First-principles data

r²SCAN gives TiTaSi4 in F222, No. 22 ((010)-plane biaxial strain: +1%) a largest Si–ligand distance in the first coordination shell of 3.267 Å and an ε_zz (z normal to the (010) plane) of -0.277 %.